Simulation summary

At the r2SCAN meta-GGA level, triclinic Hf8O15 [No. 1] shows a bulk modulus of 208 GPa. At the HSE06 hybrid DFT level, orthorhombic ScO(IO3) [No. 62] shows a theoretical band gap of 3.33 eV.